At the DFT-PBEsol level, tetragonal Ba-Pt-Al compound BaPt2Al2 (space group I4/mmm) shows an energy of formation of -0.9 eV per atom.
At the DFT-PBEsol level, rhombohedral scandium gold carbide (Sc2Au2C) (space group R-3m) shows an elastic constant C33 of 228.8 GPa, an elastic constant C44 of 55.65 GPa, a Drude plasma energy (mean over directions) of 3.257 eV, a Drude plasma energy (in the basal plane) of 3.495 eV, a Drude plasma energy (along c) of 2.720 eV and a resistivity times mean free path, ρλ (mean over directions) of 25.71 10⁻¹⁶ Ω m².
According to DFT-PBEsol, hexagonal Mn-Zn-Ga-Sn compound Mn6ZnGaSn4 (space group P6/mmm) has a density of states within about 0.4 eV of the Fermi level of 0.936 states/eV per atom, a spin polarisation near the Fermi level of -7.52 %, a shear modulus (Hill average) of 55.83 GPa, a Young's modulus (Hill average) of 138.2 GPa, an elastic constant C11 of 146.5 GPa and an elastic constant C12 of 60.51 GPa.
At the HSEsol level, triclinic manganese chromium sulfide (MnCr2S4) (space group P-1) (at the lattice parameters of MnCr2Se4) (remark: doubtful) shows a net moment of 0.0 μB per atom. When unstrained MnCr2S4 (spinel, Fd-3m) is measured, the saturation moment per atom is 0.171 μB (1.5 K, extrapolated to zero field, magnetization).
At the DFT-HSE06 level, tetragonal strontium magnesium oxide (SrMgO2) (space group P4/nmm) shows a volume of 14 Å³ per atom.
According to SG4, LiNbO3-type MgTiO3 (space group R3c) has a mean electronic relative permittivity of 5.116, a long-wavelength refractive index (mean over directions) of 2.262 and a birefringence (extraordinary less ordinary index) of -0.120. Experiment gives MgTiO3 (geikielite (hexagonal), R-3) a refractive index of 2.19 (mean index).
At the r2SCAN+SOC level, tetragonal Ir-Ni-Cu compound IrNiCu (space group I4mm) (P = 5 GPa) shows a calculated band gap of 0.0 eV.
At the DFT-r2SCAN level, monoclinic Fr4K2IBr5 (space group Cm) (remark: doubtful) shows a hole mass (harmonic mean over directions) of 2.778 m_e.